DFT results

Q: What does G0W0@r2SCAN give for K₂ZnGe₂O₆ (C222₁, No. 20)?
A: The calculated Eg,dir − Eg (G0W0, no excitonic effects) is 0.00 eV.